DFT results

Ti5V2O13 in P-1 | r2SCANh | theoretical E_g (direct) 1.67 eV | ρ 4.40 g/cc | formation energy with respect to competing phases 13 meV per atom
KFeAlH6 in C2/m, (130) surface, no spin | r2SCAN+rVV10 (remark: may be polar) | E_surf 0.4 J m⁻²
β-MgMoO4 in C2/m | r2SCAN | incompressibility 94 GPa
Ca3FeN3 in P63/m | r2SCAN | volume 16 A^3/atom